Calculated properties

| Crystal | Case | Theory | Remark | E_ads of the unreacted molecule (negative = bound) [eV] |
|---|---|---|---|---|
| 2×1-reconstructed Ge(001), otherwise H-terminated | reaction Si2Cl6(g) → SiCl3* + SiCl3* (dissociative adsorption) at the two atoms of one dimer (bare Ge and bare Ge), lateral cell area of 2.56 nm² | HSE06-D3(BJ)//r2SCAN+rVV10 with a ωB97M-V cluster correction | not checked against measurements | -0.76 |